SevenNet-l3i5 (machine-learned potential) gives niobium molybdenum nitride (NbMoN2) [Imm2] a shear modulus (Hill average) of 122.8 GPa, a Young's modulus (Hill average) of 322.2 GPa and a Poisson's ratio (Hill average) of 0.312. DFT-r2SCAN predicts that Sb incorporated on the Se sublattice (Sb_Se) in vanadium selenide (VSe2) [P-3m1] (+1.5% biaxial strain in the (0001) plane, 1/16 doping) (remark: doubtful: it includes the strain energy of another functional's geometry) has a substitution energy of 1.54 eV. DFT-PBEsol gives the (110) surface of AuIn intermetallic [P4/mmm] (13.0-Å-thick slab) (remark: doubtful) a density of states within about 0.2 eV of the Fermi level of 0.300 states/eV per atom. DFT-PBEsol gives Ga5N2Sb2As [C2] an energy of mixing from Ga5N2As3 and Ga5N2Sb3 in the C2 structure of 17.79 meV/atom. rSCAN gives a (100) thin film of scandium indium telluride (ScIn3Te4) (approximately 8 Å thick, with Se on the outermost Te sites) an electron affinity of 4.69 eV. EAM (force field) gives AgAl5 intermetallic [P2/m] (remark: without LO-TO splitting) a top optical phonon of 284 cm⁻¹. revPBE predicts that the (110) surface of CoFe intermetallic [Pm-3m] (7.8-Å-thick slab) has a theoretical band gap of 0.00 eV. When bulk CoFe (phase not stated) is measured, the band gap is 0 eV (metallic, no gap). DFT-PBEsol gives Co3Ag intermetallic [Pm-3m] a density of 9.802 g/cm³, a mean distance to the nearest neighbour of 2.574 Å, a lattice constant a of 3.640 Å, a mean distance from Ag to its 12 nearest neighbours of 2.574 Å and a mean distance from Co to its 12 nearest neighbours of 2.574 Å. DFT-PBEsol gives Sb substituting for Se in a sheet of In2SeS (1 in 8) (remark: doubtful) an ionization potential of 5.75 eV. PW91 gives Sb substituting for Ti in BaSrTiSnO6 [I-4] (1 in 4) (remark: doubtful: it includes the strain energy of another functional's geometry) a substitution energy of 7.34 eV. PET-OMat-S (machine-learned potential) predicts that a neutral Ag antisite on the In site (AgIn) in Ag3In intermetallic [Cmmm] (32-atom supercell at +0.5% equibiaxial strain parallel to (110), In-rich growth conditions) has a defect formation energy of 0.05 eV. HSE06+D3(BJ) gives the (100) surface of gallium aluminum antimonide (GaAl4Sb5) [Imm2] (8.7-Å-thick slab) an ionization potential of 5.22 eV. DFT-PBEsol gives a neutral O vacancy defect (Va_O) (3-fold site) in magnesium vanadium oxide (MgV2O6) [C2/m] (calculated in a cell of 27 atoms) a net spin moment of the cell of 2 μB and a largest spin moment on one atom of 1.269 μB. DFT-PBEsol gives InBGa4Al6Sb12 [Cm] a density of 4.954 g/cm³, a mean distance to the nearest neighbour of 2.582 Å, a lattice constant a of 14.30 Å, a lattice constant b of 12.97 Å, a lattice constant c of 7.449 Å and a β of the conventional cell of 100.3 °. PET-MAD-S 1.6 (machine-learned potential) predicts that Li4Mg8Ga3Ag [Pm-3m] has a bulk modulus of 42 GPa. PW91 gives the (001) surface of WGe2 [I4/mmm] (4.1 Å film) (remark: doubtful: it includes the strain energy of another functional's geometry) a surface energy of 1.33 J/m². revPBE+D3(BJ) gives LiAg2Cd [Fm-3m] a theoretical band gap of 0.00 eV. DFT-PBE predicts that scandium indium aluminum nitride (Sc2In2AlN5) [Imm2] has a mean electron mass of 0.47 electron masses. LDA (VWN) predicts that zircon-type DyVO4 has a net moment of 0.83 μB per atom. DFT-PBE predicts that Hg incorporated on the Ga sublattice (Hg_Ga) in A15 V3Ga [Pm-3n] (x_Hg = 12.5%) has a density of states within about 0.4 eV of the Fermi level of 1.421 states/eV per atom and a largest spin moment on one atom of 0.000 μB. DFT-PBEsol predicts that a two-dimensional structure of tantalum tungsten selenide (TaWSe4) [Cm] (1-layer-thick film) has a density of states within about 0.2 eV of the Fermi level of 0.536 states/eV per atom. optB88-vdW gives a two-dimensional structure of Hf4S3Se5 [Cm] (1-layer-thick film) (remark: doubtful) an ionization potential of 5.83 eV. LDA+SOC gives 1T-HfS2 [P-3m1] a theoretical band gap of 0.62 eV. Measurements on it find a band gap of 1.9 eV. AM05 gives a neutral Si interstitial in Si4C3Ge [P-43m] (64-atom cell) a density of states within about 0.4 eV of the Fermi level of 0.089 states/eV per atom.